Simulation summary

PBE0-D3(BJ) predicts that gaseous TaBr5 has a shortest Ta-Br distance, centre to ligand of 2.418 angstrom, a d_max(Ta-Br), center to ligand of 2.469 angstrom, an intrinsic atomic orbital charge on the central Ta of 1.09 e and a central-atom Ta charge from Bader charge analysis of 2.34 e.